DFT results

When the 2H polytype of MoTe2 (P63/mmc) with fluorine replacing 6.25% of the tellurium (1.6×10²¹ dopant atoms per cm³) (layered bulk, q = 0 dopants in a periodic supercell, cell fixed at the host r2SCAN+rVV10 lattice, dopant site 3m, spin-orbit coupling not included) is calculated with TASK on r²SCAN+rVV10 geometries (remark: not checked against measurements; another form is close in energy, and other methods may prefer it; the conduction band edge is ill-defined), the shift of the lowest majority-spin component of the split CBM relative to the undoped CBM is -1.416 eV, the spectral weight of the lowest-energy component of the split conduction band edge Ec for majority-spin electrons is 11 %, the shift ΔE of the second-lowest CBM-derived majority-spin level upon doping is 0.133 eV, the second-lowest split CB-edge level spectral weight, majority spin is 49 %, the majority-spin shift of the third-lowest conduction-band-edge sublevel upon doping is 0.406 eV and the share of spectral weight in the third-lowest sublevel of the split CBM, majority spin is 16 %.